Task: estimate the r2SCAN result for an In atom (bonded to 5 O; 3.14 Å from the defect) at an O vacancy (charge +2; the missing O was bonded to 1 In, 1 Ga and 1 Zn; nearest metals In at 2.6 Å, Zn at 2.7 Å, Zn at 2.8 Å, Ga at 2.9 Å and In at 3.1 Å) in amorphous InGaZnO4 quenched at 270 K/ps (remark: such values missed their lab check, which had only other elements; a learned potential made the glass; includes a lasting rearrangement of the glass).
Answer: ¹¹⁵In NQCC (C_Q) 205 MHz and ηQ 0.73